Calculated properties

crystal  system  theory  remark  result
gaseous Sr(C5Me5)2⁺  doublet, cation of: bis(pentamethylcyclopentadienyl)strontium  ωB97X-D3(BJ)  -  shortest Sr–C bond length (central atom to ligand) 2.661 angstrom; longest Sr–C distance from the central atom to a ligand 2.929 angstrom; C5Me5-Sr-C5Me5 angle 143 degrees
gaseous Sr(EtCp)2  -  PBE0-D3(BJ)  -  minimum Sr-C distance from the central atom to a ligand 2.771 angstrom; longest Sr–C coordination distance at the Sr center 2.790 angstrom; IAO atomic charge at the Sr center 1.90 e; q(Sr) of the central atom from Bader analysis 1.52 e
gaseous Sr(C5Me5)2⁻  doublet, anion of: bis(pentamethylcyclopentadienyl)strontium  ωB97X-D3(BJ)  more diffuse functions might bind the anion more  shortest Sr–C bond length (central atom to ligand) 2.790 angstrom; longest Sr–C distance from the central atom to a ligand 2.812 angstrom; C5Me5-Sr-C5Me5 angle 138 degrees